Formula & Space group & Case & Theory & Remark & Result \\
\hline
solid ZrF$_{4}$ & C2/c & etch reaction ZrF4(s) + CH3COOH(g) → ZrF3(CH3COO)(g) + HF(g) & rev-vdW-DF2//r²SCAN+rVV10 & only r2SCAN+rVV10 has a lab check's verdict & overall reaction energy per atom removed 2.06 eV \\
amorphous oxide with a metal composition of In:Ga:Zn = 5:1:6 & - & O atom (bonded to 2 In and 3 Zn; 2.76 Å from the defect) at an O vacancy holding one H (charge -1; as H on metal; the missing O was bonded to 1 In and 2 Zn; nearest metals Zn at 1.9 Å, Zn at 2.0 Å, In at 2.4 Å, In at 2.7 Å and Zn at 2.8 Å) & DFT-r2SCAN & such values missed their lab check; a learned potential made the glass; metals trap two of the electrons, and in HSE06 such forms are almost never as stable as charge +1 & quadrupole coupling C_Q of ¹⁷O 2.82 MHz; field-gradient asymmetry η 0.30 \\
amorphous oxide with a metal composition of In:Ga:Zn = 1:4:1 & - & In atom (bonded to 5 O; to 6 O without the defect; 2.32 Å from the defect) at an O vacancy (charge 0; the missing O was bonded to 1 In, 2 Ga and 1 Zn; nearest metals Ga at 1.5 Å, Zn at 1.8 Å, In at 2.3 Å, Ga at 2.8 Å and Zn at 3.1 Å) & LAK on r²SCAN geometries & such values missed their lab check, which had only other elements; a learned potential made the glass & quadrupole coupling C_Q of ¹¹⁵In -208 MHz \\
thermal ALD of CuAl2 on Al/Cu-terminated θ-CuAl2(101) from Cu(hfac)(vtms), then AlI3, then H2 & - & doses: 10 Pa for 2 s then 100 Pa for 10 s then 100 Pa for 10 s, with 5 s purges, hfac: hexafluoroacetylacetonate, vtms: vinyltrimethylsilane, SiC5H12 & a mean-field microkinetic model on optB88-vdW//rev-vdW-DF2 (worse than guessing on published processes) & this model missed its lab check; the precursor already loosens a ligand as it lands; the model has no sink for the precursor's carbon, so any that stays limits growth; saturation is unsure, as dense layers rebuild the surface; no growth of CuAl2, with solid C favoured; that may be false, as this functional puts deposition too far uphill; not yet steady & net Al growth per cycle (200 °C) -0.084 atoms/nm²; net Cu growth per cycle (200 °C) -0.011 atoms/nm² \\
C-type Y$_{2}$O$_{3}$ & - & Al substituting for Y adjacent to N substituting for O, charge +2, spin 1/2, on the Y site with 6 O at a mean 2.28 Å, about C1 symmetry, nucleus: Y with 6 O at 2.19 to 2.44 Å, 3.35 Å from the atom with the most spin & DD-PBE0 on HSE06 geometries & the isotropic part lacks core polarization & isotropic ⁸⁹Y hyperfine coupling a -5.80 MHz; axial ⁸⁹Y hyperfine coupling b (A∥ = a + 2b) -0.82 MHz \\
reaction SiCl$_{3}$* → SiCl$_{2}$* + Cl* on Ni-terminated δ-Ni$_{2}$Si(100) (axes b < a < c) precovered with 5.7 SiCl per nm² & - & in-plane cell area 1.05 nm² & harmonic transition-state theory on RPBE//rev-vdW-DF2 & the layer rearranges into a higher form than its reference, and a lower one may exist & log10 of the forward rate constant in s⁻¹ (200 °C) 11.3; log10 of the forward rate constant in s⁻¹ (300 °C) 11.6; log10 of the forward rate constant in s⁻¹ (400 °C) 11.7; log10 of the backward rate constant in s⁻¹ (300 °C, per site at unit coverages) 3.9 \\
amorphous In-Zn-O with In:Zn = 2:1 & - & O atom (bonded to 4 In; 3.27 Å from the defect) at an O vacancy holding one H (charge +1; as H on metal; the missing O was bonded to 2 In and 2 Zn; nearest metals Zn at 2.2 Å, Zn at 2.3 Å, In at 2.3 Å, In at 2.6 Å and In at 3.0 Å) & LAK on r²SCAN geometries & such values missed their lab check; a learned potential made the glass & quadrupole coupling C_Q of ¹⁷O -1.55 MHz \\
perovskite (BaTiO$_{3}$)_8 cell with Ga occupying 1 and Ta occupying 1 of the Ti positions & - & lowest-energy configuration found, zero stress, space group Cm, pseudocubic axes with a ≤ b ≤ c & DFT-PBEsol & the same calculation in PBEsol on the r2SCAN+rVV10 structure missed its lab check & optical permittivity along a 5.82; optical permittivity along b 5.82; optical permittivity along c 5.68 \\
amorphous In-Ga oxide (In:Ga = 2:1) & - & O atom (bonded to 3 In; 3.11 Å from the defect) at an O vacancy holding one H (charge -1; as H on metal; the missing O was bonded to 1 In and 2 Ga; nearest metals In at 1.7 Å, Ga at 1.9 Å, Ga at 2.4 Å, In at 3.2 Å and Ga at 3.4 Å) & HSE06 on r²SCAN geometries & such values missed their lab check; a learned potential made the glass; it may ionize in a larger cell; metals trap two of the electrons, and in HSE06 such forms are almost never as stable as charge +1 & quadrupole coupling C_Q of ¹⁷O 4.78 MHz \\
hydroxylated HfO$_{2}$ (monoclinic) ($\bar{1}$11), 2.3 terminal + 2.3 bridging OH/nm^2 & - & reaction Cr(CO)6 → Cr(CO)5* + CO (neutral ligand's displacement), A = 1.31 nm² per surface cell & RPBE//r²SCAN+rVV10 & not checked against measurements; a more strongly bound state lies off this path; the barrier may be largely the molecule's release from another site & activation barrier (from the adsorbed state) 1.56 eV; overall barrier (largest rise from any state to a later one, desorption included) 2.06 eV \\
amorphous In-Zn-O with In:Zn = 1:1 & - & O atom (neighbours Zn at 1.90 Å (which has 4 O), Zn at 1.96 Å (3 O), In at 2.05 Å (6 O), Zn at 2.29 Å (4 O); 2.52 Å from the defect) at an O vacancy with one H 2.3 Å away (charge -1; as H on metal; the missing O was bonded to 1 In and 3 Zn; the metals nearest to the vacant site are In at 1.9 Å, Zn at 2.0 Å, Zn at 2.2 Å, Zn at 2.2 Å and In at 3.0 Å) & HSE06 ΔSCF on r²SCAN geometries & not checked against measurements; a learned potential made the glass; it may ionize in a larger cell; metals trap two of the electrons, and in HSE06 such forms are almost never as stable as charge +1; without the cell's charged background, about 0.2 eV higher per unit of positive charge & core-level O 1s binding-energy shift (relative to its element's mean in the defect-free film) -0.29 eV \\
Mg1 O1 & Fm$\bar{3}$m & Li substituting for Mg adjacent to N substituting for O, charge 0, spin 1, about C2v symmetry, nucleus: Mg with 5 O at 2.00 to 2.09 Å and 1 N at 2.25 Å, 2.25 Å from the atom with the most spin & DFT-HSE06 & the isotropic part lacks core polarization & principal ²⁵Mg hyperfine value (smallest in size) -0.96 MHz; principal ²⁵Mg hyperfine value (middle in size) 1.48 MHz; principal ²⁵Mg hyperfine value (largest in size) 1.49 MHz \\